Calculated properties

Q: What does r2SCAN meta-GGA give for ScPd8Al2 (Immm, orthorhombic)?
A: The scandium electric field gradient (Vzz) is -0.88 ×10²¹ V/m², the Sc-site field-gradient asymmetry parameter is 0.48, the modulus of the scandium nuclear quadrupole coupling e²Qq/h is 4.69 MHz, the highest-frequency Sc NQR line is 0.980 MHz, the aluminum electric field gradient (Vzz) is 0.88 ×10²¹ V/m² and the Al-site field-gradient asymmetry parameter is 0.63.

Q: What does r2SCAN meta-GGA give for Mn2FeCuN (P4/mmm, tetragonal)?
A: The manganese electric field gradient (Vzz) is -5.32 ×10²¹ V/m², the Mn-site field-gradient asymmetry parameter is 0.41, the modulus of the manganese nuclear quadrupole coupling e²Qq/h is 42.5 MHz, the highest-frequency Mn NQR line is 12.4 MHz, the iron electric field gradient (Vzz) is -3.52 ×10²¹ V/m² and the Fe-site field-gradient asymmetry parameter is 0.00.